Simulation summary

Zn2CaSi2 (100) (Imm2), thickness t = 6.1 Å by PBE -> average DOS within approximately ±0.2 eV of the Fermi level 0.380 states/eV per atom
CuCo (001) (P2/m), thickness t = 18.2 Å by PBEsol -> average DOS within approximately ±0.2 eV of the Fermi level 0.888 states/eV per atom, spin polarization near the Fermi level -62.78 %, maximum atom-resolved spin moment 1.673 μ_B